Calculations on a complex of Sn substituting for Ga and an As vacancy defect in zinc-blende GaAs (F-43m) (q = +2) with r²SCAN (remark: such values missed their lab check; one k-point can split like atoms by about 0.3 eV) yield an initial-state As 3d core-level shift (CLS) in binding energy vs. pristine bulk, mean over 3 atoms 3.3 Å from the defect centre of 0.43 eV, an initial-state As 3d core-level shift (CLS) in binding energy vs. pristine bulk, mean over 4 atoms 4.1 Å from the defect centre of 0.55 eV, an initial-state As 3d core-level shift (CLS) in binding energy vs. pristine bulk, mean over 2 atoms 4.2 Å from the defect centre of 0.56 eV and an initial-state As 3d core-level shift (CLS) in binding energy vs. pristine bulk, mean over 3 atoms 4.8 Å from the defect centre of 0.59 eV.
With r²SCAN, we obtain for a complex of Zn substituting for Ga and an As vacancy defect in CuAu-I ordered InGaAs2 (P-4m2) (alternating In and Ga (001) planes (real alloy largely random), charge state 0) (remark: such values missed their lab check; one k-point can split like atoms by about 0.3 eV) an initial-state As 3d core-level shift (CLS) in binding energy vs. pristine bulk, mean over 2 atoms 2.9 Å from the defect centre of -0.17 eV, an initial-state As 3d BE shift vs. pristine bulk (one atom, 3.1 Å from defect center) of -0.28 eV, an initial-state As 3d core-level shift (CLS) in binding energy vs. pristine bulk, mean over 2 atoms 4.2 Å from the defect centre of 0.13 eV and an initial-state As 3d core-level shift (CLS) in binding energy vs. pristine bulk, mean over 2 atoms 4.4 Å from the defect centre of 0.22 eV.